First-principles data

| Crystal | System | Theory | Si-O Wiberg bond order (bond to the leaving group) | IAO net charge q(Si) of the central atom [e] | IAO charge on the leaving O [e] |
|---|---|---|---|---|---|
| third transition state for cleavage of the Si–O bond in the SiO$_2$ cluster model Si(OH)$_3$-OSi(OH)$_3$ by OH⁻ in aqueous solution | 6 further explicit waters, etchant at 1 mol/L, associative path; at this point: Si-O breaks | ωB97M-V/SMD//B3LYP-D4 | 0.23 | 1.89 | -1.06 |